Computed values

1. Bi2PdCs2 in Cmcm, #63: r2SCAN+rVV10 gap slope with pressure -1.6 meV/GPa, theoretical gap slope with log volume 0.03 eV, hydrostatic bulk modulus 16.4 GPa